Crystal  Symmetry  Functional  Theoretical smallest direct gap [eV]
AlGa₄BN₆  P3m1, No. 156  GGA-PBEsol  2.428